* La4O2Te3S in Cm: r2SCAN+D3(BJ) (remark: doubtful: it includes the strain energy of another functional's geometry) energy of mixing from La2OS2 and La2OTe2 in the Ibam structure 40.96 meV/atom